β-Si₃N₄(101̄0) surface with 4.5 NH₂ groups and 4.5 NH groups per nm², etch step (*N)2SiF2 + H2O(g) → (*N)SiF2(OH) + *NH (H2O breaking the Si-N back bond; once the site has reacted with 1 HF), supercell cross-section 1.32 nm²; transition-state theory on HSE06-D3(BJ)//r2SCAN+rVV10 with a ωB97M-V cluster correction (remark: r2SCAN+rVV10 missed its lab check on barriers; a lower path may exist); log10 of the rate of crossing the barrier in s⁻¹ (from the gas at 1 Torr, per free site, 250 °C) -12.1; log10 of the rate of crossing the barrier in s⁻¹ (from the gas at 1 Torr, per free site, 600 °C) -6.5; log10 of the rate constant of crossing the barrier in s⁻¹ (from the adsorbed state, 25 °C) -22.9; log10 of the rate constant of crossing the barrier in s⁻¹ (from the adsorbed state, 250 °C) -8.1; log10 of the rate constant of crossing the barrier in s⁻¹ (from the adsorbed state, 600 °C) -0.2
adsorbed Ag monomer on Mo(110) stretched biaxially by 1.5%; GGA-PBEsol (remark: the same calculation in r2SCAN+rVV10 missed its lab check on metal adatoms); adsorption energy from the free atom (negative if bound) -3.038 eV
CuAl₂ in I4/mcm, no. 140, cleavage fracture on (100) planes, C16-type structure, one atomic plane shared out between the two cleavage faces, with Al outermost on both; r²SCAN (remark: not checked against measurements; this cut was chosen for its relaxed work, and a flat one may break fewer bonds); rigid work of separation (both faces together, unrelaxed) 3.31 J/m²; peak traction (in rigid separation) 19.3 GPa; opening at the peak traction 0.65 Å; rigid work of separation per broken bond 0.40 eV
amorphous phase of In-Ga-Zn-O with 3:2:1 cation stoichiometry, O atom (bonded to 2 In and 1 Ga; to 2 In and 2 Ga without the defect; 3.36 Å from the defect) at an O vacancy holding two H (charge +2; as one H on metal and a hydroxyl; the missing O was bonded to 1 In, 1 Ga and 1 Zn; nearest metals Zn at 1.9 Å, Ga at 1.9 Å, In at 2.3 Å, Ga at 3.3 Å and In at 3.7 Å); HSE06 on r2SCAN geometries (remark: such values missed their lab check; a learned potential made the glass); quadrupole coupling C_Q of ¹⁷O 4.73 MHz
amorphous InGaZnO₄ (a-InGaZnO₄), Ga atom (bonded to 4 O; 3.45 Å from the defect) at interstitial H (charge -1; as a hydroxyl; nearest metals Ga at 2.6 Å, Ga at 2.7 Å, In at 2.9 Å, Ga at 3.0 Å and Ga at 3.4 Å); LAK on r2SCAN geometries (remark: such values missed their lab check; a learned potential made the glass; metals trap two of the electrons, and in HSE06 such forms are almost never as stable as charge +1; includes a lasting rearrangement of the glass); quadrupole coupling C_Q of ⁷¹Ga 29.3 MHz
N2H4 adsorbed on a free monolayer of WS2, coverage 0.72 per nm², intact; r2SCAN+rVV10 (remark: not checked against measurements); adsorption energy (negative if bound) -0.27 eV
N vacancy with added H near the Si₃N₄/Si(001) interface, depth in a-Si₃N₄ = 2.1 Å, relative to interface 1; r²SCAN (remark: one site in one model; includes a wider rearrangement of the stack; the defect moves or rebonds away from this site; not checked against measurements); passivation reaction energy (negative if exothermic) exchanging atoms with H2 molecules (Fermi level at mid-gap of Si) -2.74 eV
Co in Fm3̄m, no. 225, (301) slab, miscut from (100), without reconstruction; LDA on rescaled PBEsol geometries (remark: not checked against measurements); surface energy 3.42 J/m²; vs measured: Co (Fm-3m): mean surface energy = 2.282 J/m² (high temperature, near melting point)
clean strained-Ge (001) surface (2×1, −3.0% in-plane strain), neutral In atom on Ge's site, periodic surface cell, 1.20 nm²; RPBE//r2SCAN+rVV10 (remark: r2SCAN+rVV10 missed its lab check; includes a rearrangement of the surface); segregation energy from the ninth atomic layer to the third atomic layer (under a dimer row) (negative if favourable) -0.45 eV
monoclinic (P21/c) HfO2 with Al on 12.5% of the cation sites and compensating vacancies on 3.12% of the O sites, clamped to the polar phase's (111) plane at -2% biaxial strain, in its own lowest orientation, one quasi-random Hf28Al4O62 cell; GGA-PBEsol (remark: not checked against measurements; a more distorted form of the stress-free polar phase is lower); energy relative to the polar Pca21 film -58.7 meV per formula unit
gas-phase reaction SiF₂I₂ + HI → SiFI₃ + HF; ωB97M-V//ωB97X-D3(BJ) (remark: this method missed its lab check on activation energies); activation enthalpy at 298 K (from separated reactants, singlet path) 171.5 kJ/mol
W in Im3̄m, no. 229, random substitution of tungsten by chlorine, concentration of 12.0 per 100 host sites; GGA-PBEsol (remark: the lattice partly rebuilt itself on relaxing); shortest distance from Cl to the nearest Cl 2.54 Å; shortest distance from Cl to the nearest W 2.29 Å; shortest distance from W to the nearest W 2.49 Å